{"formula": "gas-phase ion-pair formation e⁻ + Ti(OMe)4(SMe2) → Ti(OMe)4⁻ + Me2S⁺ + e⁻", "xc": "r2SCAN-D4//ωB97X-D3(BJ)", "remark": "not checked against measurements", "thermochemical threshold at 0 K [eV]": 8.67}
{"formula": "polar o-phase (Pca21) Hf0.5Zr0.5O2 (111) layer between two grounded Pt (111) contacts", "case": "6 cation planes thick, ordered alloy, fcc Pt strained to fit the film, abrupt single-domain model, polarization counted from cubic fluorite, with Nb in place of all the outermost cations and 1/2 O added for each outermost cation at its top interface", "xc": "r2SCAN+rVV10", "remark": "not checked against measurements; an electrode reconstructed; rough, as the potential in the film isn't linear", "difference in electron barrier height averaged over both contacts (upward minus downward polarisation) [eV]": 0.06}